DFT results

compound, system, method, remark, Fermi-referenced Mo 3d5/2 XPS binding energy calibrated to a single measured peak [eV], EB(Mo 3d5/2) − EB(substrate Mo 3d5/2) [eV], "Mo 3d5/2 core-level shift excluding final-state screening, relative to the same line of the substrate [eV]", Mo 3d5/2 final-state shift vs. the substrate line [eV]
"Mo(110), with half a layer of O in threefold hollows (2×1)", "surface Mo atom (bonded to 2 O, H and 10 Mo; 1.1 Å below the adsorbate-free surface's top heavy atom) beside reacted SiHMe3 (split into C3H9Si (on O) and H (on Mo)), coverage 0.89 per nm²", r2SCAN ΔSCF on r2SCAN+rVV10 geometries, "its lab check passed, but had no case like this; other products may be lower", 228.30, 0.41, 0.53, -0.12